First-principles data

According to r2SCAN+rVV10, BiMnIn2S6 (space group P21/m, No. 11) (evaluated at temperature T = 300 K) has a frequency below which phonons contribute 50% of κL of 32 1/cm and a frequency below which phonons contribute 90% of κL of 116 1/cm.
According to r2SCAN+rVV10, Nb3SI3Br4 (space group P3m1) has an energy above hull (E_hull) of 13 meV per atom.
At the r²SCAN level, MgAuGa (space group Pnma, No. 62) shows a gold electric field gradient (Vzz) of 20.3 ×10²¹ V/m² and an Au quadrupolar asymmetry parameter ηQ of 0.59.
At the r²SCAN level, SrCa2WO6 (space group R3, No. 146) shows an O c-axis RMS displacement at 298 K of 0.096 angstrom and an rms vibrational amplitude of oxygen in a direction perpendicular to c at 298 K of 0.093 angstrom.
At the r2SCAN+rVV10 level, GeIrS4 (space group C2/m, No. 12) shows a magnitude of the Ir quadrupole coupling constant of 219 MHz and a highest pure quadrupole resonance frequency of iridium of 117 MHz.
At the r2SCAN+rVV10 level, Np(HPO3)2 (space group P-3m1) shows a H–P nearest-neighbor distance of 1.40 angstrom, a P–O nearest-neighbor distance of 1.52 angstrom and a Np–O nearest-neighbor distance of 2.22 angstrom.
According to r²SCAN, Mn2RhSe4 (space group Cm, No. 8) has an rms displacement of Mn along the a axis at 298 K of 0.105 angstrom, a u_rms(Mn) along b at 298 K of 0.115 angstrom, a Mn c-axis RMS displacement at 298 K of 0.109 angstrom, an rms displacement of Rh along the a axis at 298 K of 0.094 angstrom, a u_rms(Rh) along b at 298 K of 0.074 angstrom and a Rh c-axis RMS displacement at 298 K of 0.079 angstrom.
At the HSE06 with spin–orbit coupling level, free holes in orthorhombic SiP shows a thermopower S with 1e+21 carriers/cm³ at 300 K of 54 μV/K.
According to r2SCAN with spin–orbit coupling, free holes in ordered W0.75Mo0.25S2 (space group P-6m2, No. 187) (remark: The undoped crystal's own electrons and holes change the coefficient by 10 μV/K or more up to 10¹⁸ per cm³ at 900 K, and the second set's often at heavier doping and lower temperature too. Those values hang on the gap, and on giving electrons and holes the same relaxation time. r2SCAN usually makes a gap too narrow) has a (S²σ/τ)_max at T = 300 K of 4.9 ×10¹⁰ W/(m K² s), a (S²σ/τ)_max at T = 600 K of 13 ×10¹⁰ W/(m K² s) and a (S²σ/τ)_max at T = 900 K of 24 ×10¹⁰ W/(m K² s).
At the r²SCAN level, Zr2Mo3Co (space group R-3m, No. 166) shows a Néel temperature of 120 K, a TMF of 216 K, a Curie-Weiss temperature θCW of 75 K and a fastest spin-wave speed of 39 km s⁻¹.
According to r²SCAN, TaAgAu2 (space group P4/mmm, No. 123) has a gold electric field gradient (Vzz) of -5.04 ×10²¹ V/m², an Au quadrupolar asymmetry parameter ηQ of 0.00, a magnitude of the Au quadrupole coupling constant of 66.7 MHz and a highest pure quadrupole resonance frequency of gold of 33.3 MHz.
At the r2SCAN+U level, CsMnGa2(PO4)3·2H2O (space group C2/c, No. 15) (evaluated at temperature T = 300 K) shows a heat-capacity-weighted anharmonic linewidth-to-frequency ratio in percent of 2.8.
According to r²SCAN, CoRuIr3 (space group C2/m) has a highest pure quadrupole resonance frequency of ruthenium of 2.63 MHz.
According to r2SCAN with spin–orbit coupling, V6FeRu (space group Cmmm, No. 65) has a Fe orbital moment for magnetization along the a axis of 0.029 μB, an orbital contribution to the Fe magnetic moment with spins oriented along the c axis of 0.028 μB and an orbital contribution to the Ru magnetic moment with spins oriented along the c axis of 0.006 μB.
At the r²SCAN level, Sr3Au2Sn3 (space group Cmcm, No. 63) shows a gold electric field gradient (Vzz) of 18.8 ×10²¹ V/m², an Au quadrupolar asymmetry parameter ηQ of 0.26, a magnitude of the Au quadrupole coupling constant of 249 MHz and a highest pure quadrupole resonance frequency of gold of 126 MHz.
According to r2SCAN+rVV10 with HSE06 band edges, the hafnium (10-11)/iron diselenide (001) interface (remark: this method failed a lab check: a barrier's change between two metals on one substrate) has an n-SBH of 0.67 eV and a p-SBH of 0.88 eV.
At the r2SCAN with HSE06 band edges level, interstitial oxygen (O_i) in CuNbO3 (space group C2/m, No. 12) (at the defect's most favorable μ limit) shows a formation energy at the VBM for charge state -1 of 2.21 eV.
At the r2SCAN with HSE06 band edges level, aluminum at the hafnium position (Al_Hf) in RbHfF5 (space group Cmce, No. 64) (at the defect's most favorable μ limit) shows a formation energy ΔEf with the Fermi level at the center of the bandgap of 0.03 eV.
According to HSE, Li3Pu3TaS8 (space group R-3m) has a computed bandgap energy of 0.4 eV.
At the DD-RSH-CAM level, Nb on Ti's site in Ba2HfTiO6 (space group P4mm) (remark: further charges may be stable) shows a (+1/0) CTL below the CBM of 1.13 eV.
At the r2SCAN with spin–orbit coupling level, FeCoGaSi (space group F-43m, No. 216) shows an orbital contribution to the Fe magnetic moment with spins oriented along the c axis of 0.013 μB, a Fe orbital moment for magnetization along the a axis of 0.022 μB and a Co orbital moment for magnetization along the a axis of 0.019 μB.
At the r²SCAN level, La6Ir3Au2 (space group C2/m, No. 12) shows a gold electric field gradient (Vzz) of 2.41 ×10²¹ V/m², an Au quadrupolar asymmetry parameter ηQ of 0.45, a magnitude of the Au quadrupole coupling constant of 31.8 MHz and a highest pure quadrupole resonance frequency of gold of 16.5 MHz.
At the r2SCAN+rVV10 level, P4/mmm MnIr(101) on I41/amd NbBO4(110) shows an interfacial dipole shift of -1.59 eV.
According to r²SCAN, FePdPt (space group C2/c) has a platinum electric field gradient (Vzz) of 5.30 ×10²¹ V/m² and a Pt quadrupolar asymmetry parameter ηQ of 0.98.